Computed values

HSE06 predicts that V_O–H complex near the a-HfO2/a-SiO2 interface (within non-crystalline HfO2, 0.3 Å from interface no. 1) (remark: one site in one model; the passivant doesn't stay bonded at the defect; includes a wider rearrangement of the stack; this method missed its lab check) has a transition level above valence band of amorphous HfO2 (+3/+1) of 2.49 eV.
RPBE-D3//r2SCAN+rVV10 gives trisilylamine adsorbed on hydroxylated monoclinic HfO2(-111), with 2.3 terminal OH and 2.3 bridging OH per nm² (molecular adsorbate, areal density 0.76 nm⁻²) (remark: not checked against measurements) an adsorption energy (negative if bound) of -0.82 eV.
transition-state theory on rev-vdW-DF2//r2SCAN+rVV10 gives the reaction Hf(MeCp)2Me(OMe) → Hf(MeCp)2(OMe)* + Me* (Hf(MeCp)2Me(OMe) = methoxo(methyl)bis(methylcyclopentadienyl)hafnium) on bare cubic TaN(100), distorted (at a gas pressure of 10 Pa, in a 1.54 nm² simulation cell) (remark: this method missed its lab check on sticking probabilities; a structure isn't fully relaxed; its electronic state is in doubt; no saddle was found; the ideal slab's distortion is peculiar to this cell) a log10 of the forward rate per site in s⁻¹, ignoring the reverse reaction (250 °C) of 4.1.
r2SCAN + Boltzmann transport with a constant mean free path gives NaPd3O4 [Pm-3n, no. 223] (geometry optimized at the r²SCAN level) (remark: not checked against measurements) a transverse orbital magnetoresistance Δρ/ρ (averaged over three axes, with field times mean free path at 100 T nm) of 1.2 %, a transverse orbital magnetoresistance Δρ/ρ (averaged over three axes, with field times mean free path at 1000 T nm) of 34 %, a longitudinal orbital magnetoresistance Δρ/ρ (averaged over three axes, with field times mean free path at 100 T nm) of 0.32 % and a longitudinal orbital magnetoresistance Δρ/ρ (averaged over three axes, with field times mean free path at 1000 T nm) of 4.1 %.
r2SCAN+rVV10 gives a loss peak (mostly the Si-H stretch of SiH bonded to three Si) in the infrared difference spectrum (after less before, reacting groups only, field normal to the surface, 20 cm-1 line width) of the step Si-H* + SiCl4 → Si-SiCl3* + HCl on Si(100)-(2×1), with one H on each dimer atom (1.2 nm² cell) (remark: the product may have lower forms) a harmonic wavenumber of 2160 cm-1.
RPBE//r2SCAN+rVV10 gives the reaction Mo(C6H6)2 → C12H11Mo* + H* (by C-H scission) on bare Ru(0001) (1.01 nm² cell) (remark: not checked against measurements; a structure isn't fully relaxed) a reaction energy (from the separated reactants to the adsorbed products, with the surface annealed) of -0.57 eV.
a collision-limit estimate on ωB97M(2)//PBE0-D3(BJ) predicts that the gas-phase reaction PtMe2(tmeda) → PtMe(tmeda) + Me (tmeda: tetramethylethylenediamine) (remark: not checked against measurements) has a log10 of an upper bound on the high-pressure rate constant in s⁻¹ (200 °C) of -16.3, a log10 of an upper bound on the high-pressure rate constant in s⁻¹ (300 °C) of -10.1 and a log10 of an upper bound on the high-pressure rate constant in s⁻¹ (400 °C) of -5.7.
ωB97X-D3(BJ) predicts that gaseous YMe2 (name: dimethylyttrium) has a zero-point energy of 1.809 eV.